| crystal | space group | system | method | remark | calculated band gap E_g [eV] | experiment |
|---|---|---|---|---|---|---|
| TlAlTe2 | P21/c | - | HSE06 | - | 1.9 | - |
| RbCaPt4 | Cmmm | - | r2SCAN | - | 0.0 | - |
| alpha-ZrNI | Pmmn | start: r²SCAN | GW (G₀W₀@r2SCAN) | - | 2.8 | - |
| rock-salt CsF | Fm-3m | - | DD-r2SCANH with spin-orbit coupling | - | 10.2 | band gap = 10.0 eV |
| RbInH2 | No. 51 | - | r2SCAN | - | 1.1 | - |
| TmMgZn | No. 189 | - | PBE | 4f levels left out | 0.0 | - |
| ordered Cs0.5K0.5H | No. 156 | start: HSE06 | GW (G₀W₀@HSE06) | - | 5.6 | - |
| Ne2MoS2 | P-3m1 | - | HSE06 | - | 1.6 | - |
| CsLuI2Cl2 | No. 15 | - | r2SCAN+rVV10 | - | 4.2 | - |
| Sr2FeP2 | No. 72 | - | r2SCAN | - | 0.2 | - |
| CsFeF4 | No. 121 | - | HSE06 | - | 5.9 | - |
| Tl3NpF8 | No. 139 | - | r2SCAN | - | 0.6 | - |
| RbZn4SbAs2 | No. 166 | - | HSE06 | - | 0.4 | - |
| Ti3Fe2CoAs3 | No. 38 | - | r2SCAN | - | 0.0 | - |
| CsUO3Cl | No. 11 | - | HSE06 | - | 3.8 | - |
| Ba6N3Br2Cl | No. 164 | - | HSE06 | - | 1.9 | - |